Q: What does DFT (r2SCAN) give for tetragonal Ti5Se4 [No. 87]?
A: The √⟨v_F²⟩ is 1.79 10⁵ m/s, the plasma frequency along the a axis is 1.45 eV, the b-axis plasma frequency is 1.45 eV and the ωp,c is 1.40 eV.

Task: estimate the DFT (r2SCAN) result for hexagonal Ta5Si3N [No. 193].
Answer: √⟨v_F²⟩ 4.84 10⁵ m/s, plasma frequency along the a axis 3.27 eV, b-axis plasma frequency 3.27 eV and ωp,c 4.59 eV

Task: estimate the DFT (r2SCAN) result for tetragonal YCo2B2 [No. 139].
Answer: √⟨v_F²⟩ 5.33 10⁵ m/s, plasma frequency along the a axis 3.90 eV, b-axis plasma frequency 3.90 eV and ωp,c 5.07 eV

Task: estimate the DFT (r2SCAN) result for cubic Y3MgC [No. 221].
Answer: √⟨v_F²⟩ 3.36 10⁵ m/s, plasma frequency along the a axis 2.11 eV, b-axis plasma frequency 2.11 eV and ωp,c 2.11 eV

Task: estimate the DFT (r2SCAN) result for cubic AgAuCd2 [No. 225].
Answer: √⟨v_F²⟩ 14.95 10⁵ m/s, plasma frequency along the a axis 8.75 eV, b-axis plasma frequency 8.75 eV and ωp,c 8.75 eV

Q: What does DFT (r2SCAN) give for Mg2Pd2Ga [Immm]?
A: The √⟨v_F²⟩ is 9.46 10⁵ m/s, the plasma frequency along the a axis is 8.50 eV, the b-axis plasma frequency is 4.82 eV and the ωp,c is 6.30 eV.

Q: What does DFT (r2SCAN) give for α-MnAs [P63/mmc]?
A: The √⟨v_F²⟩ is 6.72 10⁵ m/s, the plasma frequency along the a axis is 4.95 eV, the b-axis plasma frequency is 4.95 eV and the ωp,c is 5.52 eV.

Task: estimate the DFT (r2SCAN) result for YIr2B2C [I4/mmm].
Answer: √⟨v_F²⟩ 6.50 10⁵ m/s, plasma frequency along the a axis 5.55 eV, b-axis plasma frequency 5.55 eV and ωp,c 4.28 eV

Q: What does DFT (r2SCAN) give for orthorhombic Sr3Ir [No. 62]?
A: The √⟨v_F²⟩ is 3.49 10⁵ m/s, the plasma frequency along the a axis is 1.97 eV, the b-axis plasma frequency is 1.84 eV and the ωp,c is 2.55 eV.

Task: estimate the DFT (r2SCAN) result for NaCl-type yttrium monosulfide.
Answer: √⟨v_F²⟩ 9.24 10⁵ m/s, plasma frequency along the a axis 6.93 eV, b-axis plasma frequency 6.93 eV and ωp,c 6.93 eV

Q: What does DFT (r2SCAN) give for LiMgAg3 [P21/m]?
A: The √⟨v_F²⟩ is 10.77 10⁵ m/s, the plasma frequency along the a axis is 6.91 eV, the b-axis plasma frequency is 7.55 eV and the ωp,c is 6.50 eV.

Q: What does DFT (r2SCAN) give for orthorhombic AuAl [No. 62]?
A: The √⟨v_F²⟩ is 11.40 10⁵ m/s, the plasma frequency along the a axis is 7.98 eV, the b-axis plasma frequency is 6.25 eV and the ωp,c is 5.36 eV.

Q: What does DFT (r2SCAN) give for InZr4N3 [P63/mmc]?
A: The √⟨v_F²⟩ is 3.63 10⁵ m/s, the plasma frequency along the a axis is 2.42 eV, the b-axis plasma frequency is 2.42 eV and the ωp,c is 2.56 eV.

Q: What does DFT (r2SCAN) give for Ti2Pt3 [Cmcm]?
A: The √⟨v_F²⟩ is 3.51 10⁵ m/s, the plasma frequency along the a axis is 3.01 eV, the b-axis plasma frequency is 3.40 eV and the ωp,c is 3.77 eV.

Q: What does DFT (r2SCAN) give for orthorhombic Y4ZnSi3 [No. 25]?
A: The √⟨v_F²⟩ is 3.53 10⁵ m/s, the plasma frequency along the a axis is 3.75 eV, the b-axis plasma frequency is 1.92 eV and the ωp,c is 1.69 eV.

Q: What does DFT (r2SCAN) give for hexagonal SrNi3Ge2 [No. 194]?
A: The √⟨v_F²⟩ is 5.86 10⁵ m/s, the plasma frequency along the a axis is 5.89 eV, the b-axis plasma frequency is 5.89 eV and the ωp,c is 1.16 eV.

Q: What does DFT (r2SCAN) give for Cr2GaC [P63/mmc]?
A: The √⟨v_F²⟩ is 2.72 10⁵ m/s, the plasma frequency along the a axis is 2.86 eV, the b-axis plasma frequency is 2.86 eV and the ωp,c is 1.32 eV.

Task: estimate the DFT (r2SCAN) result for B2 cobalt aluminide [No. 221].
Answer: √⟨v_F²⟩ 6.75 10⁵ m/s, plasma frequency along the a axis 4.28 eV, b-axis plasma frequency 4.28 eV and ωp,c 4.28 eV

Q: What does DFT (r2SCAN) give for orthorhombic Y4Zn3Ga [No. 25]?
A: The √⟨v_F²⟩ is 3.72 10⁵ m/s, the plasma frequency along the a axis is 4.55 eV, the b-axis plasma frequency is 3.17 eV and the ωp,c is 1.95 eV.

Q: What does DFT (r2SCAN) give for FeB-type zirconium monogermanide?
A: The √⟨v_F²⟩ is 4.87 10⁵ m/s, the plasma frequency along the a axis is 2.29 eV, the b-axis plasma frequency is 2.31 eV and the ωp,c is 2.45 eV.

Q: What does DFT (r2SCAN) give for monoclinic Ni3Pd4 [No. 12]?
A: The √⟨v_F²⟩ is 3.68 10⁵ m/s, the plasma frequency along the a axis is 5.34 eV, the b-axis plasma frequency is 5.01 eV and the ωp,c is 5.19 eV.

Q: What does DFT (r2SCAN) give for tetragonal YCu4P3 [No. 129]?
A: The √⟨v_F²⟩ is 5.88 10⁵ m/s, the plasma frequency along the a axis is 3.08 eV, the b-axis plasma frequency is 3.08 eV and the ωp,c is 2.66 eV.

Task: estimate the DFT (r2SCAN) result for V4AlC3 MAX phase.
Answer: √⟨v_F²⟩ 2.55 10⁵ m/s, plasma frequency along the a axis 2.88 eV, b-axis plasma frequency 2.88 eV and ωp,c 1.56 eV

Task: estimate the DFT (r2SCAN) result for B2 NiAl [Pm-3m].
Answer: √⟨v_F²⟩ 7.83 10⁵ m/s, plasma frequency along the a axis 7.34 eV, b-axis plasma frequency 7.34 eV and ωp,c 7.34 eV

Task: estimate the DFT (r2SCAN) result for Sc3SiC [Pm-3m].
Answer: √⟨v_F²⟩ 3.71 10⁵ m/s, plasma frequency along the a axis 3.15 eV, b-axis plasma frequency 3.15 eV and ωp,c 3.15 eV

Task: estimate the DFT (r2SCAN) result for CaAu2In [P63/mmc].
Answer: √⟨v_F²⟩ 8.49 10⁵ m/s, plasma frequency along the a axis 6.13 eV, b-axis plasma frequency 6.13 eV and ωp,c 4.46 eV

Task: estimate the DFT (r2SCAN) result for orthorhombic Y2Ge5 [No. 59].
Answer: √⟨v_F²⟩ 7.61 10⁵ m/s, plasma frequency along the a axis 6.05 eV, b-axis plasma frequency 5.70 eV and ωp,c 1.59 eV

Task: estimate the DFT (r2SCAN) result for YHfN2 [R-3m].
Answer: √⟨v_F²⟩ 9.72 10⁵ m/s, plasma frequency along the a axis 6.13 eV, b-axis plasma frequency 6.13 eV and ωp,c 6.84 eV

Task: estimate the DFT (r2SCAN) result for cubic Al2Si [No. 225].
Answer: √⟨v_F²⟩ 12.35 10⁵ m/s, plasma frequency along the a axis 8.77 eV, b-axis plasma frequency 8.77 eV and ωp,c 8.77 eV

Q: What does DFT (r2SCAN) give for T1-pentamolybdenum trisilicide?
A: The √⟨v_F²⟩ is 3.62 10⁵ m/s, the plasma frequency along the a axis is 3.51 eV, the b-axis plasma frequency is 3.51 eV and the ωp,c is 3.21 eV.

Task: estimate the DFT (r2SCAN) result for orthorhombic Au5ZnIn [No. 63].
Answer: √⟨v_F²⟩ 11.60 10⁵ m/s, plasma frequency along the a axis 7.30 eV, b-axis plasma frequency 6.65 eV and ωp,c 6.60 eV

Q: What does DFT (r2SCAN) give for rhombohedral V5Ga2C3 [No. 166]?
A: The √⟨v_F²⟩ is 3.24 10⁵ m/s, the plasma frequency along the a axis is 4.17 eV, the b-axis plasma frequency is 4.17 eV and the ωp,c is 1.40 eV.